DFT results

CO2 [P42/mnm, #136], 6 GPa
functional: DFT (LDA)
remark: doubtful: it includes the strain energy of another functional's geometry
enthalpy relative to the Cmce structure: -4.980 meV/atom

CSe2 [P42/mnm, #136], at 0.5 GPa, initial structure P41212
functional: DFT-r2SCAN
remark: doubtful: it includes the strain energy of another functional's geometry
enthalpy relative to the Cmce structure: 12.58 meV/atom